First-principles data

Task: estimate the PBEsol result for CoNi5 (P-6m2, #187).
Answer: calculated band gap E_g 0.0 eV

Task: estimate the HSE06 result for ordered Sr0.75Ca0.25O (Pm-3m, #221).
Answer: length of lattice vector a 5.077 angstrom

Task: estimate the HSE06 result for In substituting for Ge in Ti2TaGe (P4/mmm) (1 in 8).
Answer: ΔE_sub 1.4 eV

Q: What does r2SCAN+D3(BJ) give for Ta2CrS6 (C2/m)?
A: The average layer-to-layer distance is 5.970 angstrom.

Task: estimate the PET-MAD-S 1.6 (machine-learned potential) result for LaCN2F (P21/m, #11).
Answer: compression modulus 82 GPa

Task: estimate the r²SCAN result for C substituting for Si in NiSi (Pmmn) (1 in 16).
Answer: ΔE_sub 3.6 eV

Q: What does HSE06 give for an O atom occupying a N lattice site (next to 3 Cr and 3 Ti) in TiMo2CrN4 (Cm, #8) (1 out of 16) (remark: doubtful: the cells may differ in a second way, such as a distortion that only some of them made, so their differences needn't come from the stated change)?
A: The net spin magnetic moment per cell is 0.810 μB and the maximum spin magnetic moment on a single atom is 2.435 μB.

Task: estimate the r2SCAN+D3(BJ)-ATM result for MgCdTaPd9 (I4/mmm) (remark: doubtful: it includes the strain energy of another functional's geometry).
Answer: alloy formation enthalpy from the P4/mmm parent compounds Mg2TaPd9 and Cd2TaPd9 2.822 meV atom⁻¹

Task: estimate the PBEsol+DMFT result for a Sn atom occupying a vanadium lattice site in 1T-VSe2 (P-3m1, #164) (1 out of 9) (remark: not the ground state).
Answer: largest lasting magnetic moment of any d shell in the paramagnetic regime 0.585 μB and largest instantaneous d-electron local moment 1.964 μB

Q: What does PBEsol give for K2HF (R-3m, #166)?
A: The orientationally averaged effective hole mass (harmonic average) is 4.054 m0, the shear modulus (VRH average) is 14.32 GPa, the VRH Young's modulus is 35.39 GPa, the elastic constant C11 is 40.90 GPa and the elastic constant C12 is 11.98 GPa.

Task: estimate the HSE12 result for Y4AlSe2 (P21/m, #11).
Answer: electronic DOS in a window of about ±0.4 eV centered on the Fermi energy 0.500 states/eV per atom

Task: estimate the r2SCAN+rVV10 result for the Ni2Si(010) surface (Pmmn, #59) (9.4-Å-thick slab).
Answer: surface energy 2.4 J/m²

Task: estimate the HSE06 result for a neutral vacant Sn site (site 1 of 3) in AuCu2Sn3 (P-3m1, #164) (36 atoms/cell).
Answer: electronic DOS in a window of about ±0.4 eV centered on the Fermi energy 0.304 states/eV per atom

Task: estimate the PBEsol result for the Ti5AlSb2(101) surface (I4/mcm, #140) (4.6-Å-thick slab).
Answer: vacuum work function 4.0 eV

Q: What does B3LYP give for N substituting for O (site 1 of 3) in Mg3MnO4 (Pmmm) (1 in 16) (remark: doubtful)?
A: The net spin magnetic moment per cell is 0.000 μB and the maximum spin magnetic moment on a single atom is 4.479 μB.

Task: estimate the r2SCAN+rVV10 result for a F atom occupying an O lattice site (site 1 of 2) in CaZn2TeO6 (R3, #146) (1 out of 24) (remark: doubtful: it includes the strain energy of another functional's geometry).
Answer: ΔE_sub -0.3 eV

Q: What does r²SCAN give for HgPo (P3121, #152)?
A: The orientationally averaged effective hole mass (harmonic average) is 0.565 m0, the shear modulus (VRH average) is 8.90 GPa, the VRH Young's modulus is 22.62 GPa, the elastic constant C11 is 26.65 GPa and the elastic constant C12 is 6.14 GPa.

Q: What does PBEsol give for Li3CeSb2 (P-3m1, #164) (remark: doubtful: the moment doesn't fit the electron count, so bands are partly filled on this k-mesh)?
A: The calculated highest occupied to lowest unoccupied eigenvalue gap is 0.000 eV.

Task: estimate the HSE12 result for the (100) surface of CoAg3Cu2 (C2/m) (4.1 Å film) (remark: doubtful).
Answer: vacuum work function 4.2 eV

Task: estimate the LDA result for a neutral H interstitial defect in Ag8P (I4/mmm, #139) (27 atoms/cell).
Answer: electronic DOS in a window of about ±0.4 eV centered on the Fermi energy 0.295 states/eV per atom

Q: What does HISS give for a 2D slab of Ti2VSe6 (C2/m, #12) (1-layer-thick film)?
A: The maximum spin magnetic moment on a single atom is 1.839 μB.

Task: estimate the r2SCAN+rVV10 result for a sheet of FeNiSe4 (C2/m) (1 layer).
Answer: vacuum work function 5.3 eV

Q: What does HSE06 give for the LaPd4Sn6(001) surface (I-42m, #121) (15.0-Å-thick slab)?
A: The calculated band gap E_g is 0.0 eV.

Q: What does r²SCAN give for BaGdO2 (R-3m)?
A: The cell volume per atom is 17 Å^3/atom.

Task: estimate the LDA result for Pb3Zn2S5 (Cm).
Answer: calculated largest E_g near the Fermi energy 0.890 eV and calculated highest occupied to lowest unoccupied eigenvalue gap 0.890 eV

Q: What does PET-OMat-S (machine-learned potential) give for a neutral Si vacancy (site 3 of 5) in Ge10Si5C (P1) (32-atom cell, from the pure elements)?
A: The formation energy is 2.1 eV.

Q: What does PBEsol give for the RbKCaH4(100) surface (I4mm, #107) (8.8-Å-thick slab)?
A: The surface energy is 0.3 J/m².

Q: What does HISS+SOC give for the RuOsTe4(110) surface (P2/m, #10) (12.8-Å-thick slab)?
A: The calculated lowest direct bandgap is 1.419 eV.

Q: What does PBEsol give for a Pb atom occupying a Ga lattice site in Zr5Co2Ga (I4/mcm, #140) (1 out of 4)?
A: The ΔE_sub is 0.7 eV.

Q: What does MACE-MPA-0 (machine-learned potential) give for an Al atom occupying a Ga lattice site (12-fold site) in UIrGa5 (P4/mmm, #123) (1 out of 20)?
A: The ΔE_sub is 0.1 eV.

Q: What does MS0 give for Sr2CdPAs (Cmc21)?
A: The orientationally averaged effective hole mass (harmonic average) is 0.377 m0.

Q: What does PBEsol0 give for a Ga atom occupying an Al lattice site (next to 3 As and 1 Sb) in In5Al2As4Sb3 (Cm, #8) (1 out of 6)?
A: The calculated largest E_g near the Fermi energy is 0.734 eV and the calculated highest occupied to lowest unoccupied eigenvalue gap is 0.734 eV.